Simulation summary

Calculations on an undercoordinated C atom substituting for Si in the topmost layer and bonded only to three C near the boundary between SiO2 and the polar faces of 4H-SiC (model 4) (0.9 Å into the 4H-SiC from interface 1, the Si face, (0001), of 4H-SiC against SiO2, total charge 0, reaction: C-Cl + H2O → C-OH + HCl) with r2SCAN+rVV10 (remark: one path at one site in one model; an end point may not be fully relaxed; the path dips below its start; not checked against measurements) yield an initial-state energy relative to the isolated neutral passivated site and gas-phase H2O of 0.14 eV. Calculations on three-coordinated Si defect (2 × Si, 1 × O neighbors) near the interface of Si(001) with HfO2 (0.4 Å into the Si from interface 1, the upper (001) face of Si against HfO2, total charge 0, reaction: Si-H + H2O → Si-OH + H2) with DFT-r2SCAN (remark: one path at one site in one model; the reactants have a lower arrangement; the start differs between HSE06 and r2SCAN; not checked against measurements) yield an initial-state energy relative to the isolated neutral passivated site and gas-phase H2O of 0.34 eV. With RPBE, we obtain for an In dangling bond (back-bonded to two P and one O) near the Al2O3/In-terminated InP(001) interface (0.4 Å into the InP from interface 2, the lower cation-terminated (001) face of InP against Al2O3, total charge 0, reaction: In-H + H2O → In-OH + H2) (remark: one path at one site in one model; an end point may not be fully relaxed; the path dips below its start; not checked against measurements) an initial-state energy relative to the isolated neutral passivated site and gas-phase H2O of 0.22 eV.